formula; system; method; remark; work function change upon coating (vacuum level shift, no band bending) [eV]
clean (-111) surface of monoclinic HfO2; ordered monolayer of the alcohol C4H10O (R-OH → RO* + H*, R = butyl, H* on a surface anion), coverage 4.58 molecules nm⁻², 2 per surface cell; optB88-vdW on rev-vdW-DF2 geometries; "this kind of calculation missed its lab check; such changes were mostly too negative; protons moved, so the layer isn't quite the equation's product"; -1.55
bare α-Al2O3(0001); ordered monolayer of the carboxylic acid C3H6O2 (R-COOH → RCOO* + H*, R = ethyl, H* on a surface anion), 5.11 molecules per nm², 1 per cell; BEEF-vdW on rev-vdW-DF2 geometries; "this kind of calculation missed its lab check; such changes were mostly too negative"; -0.50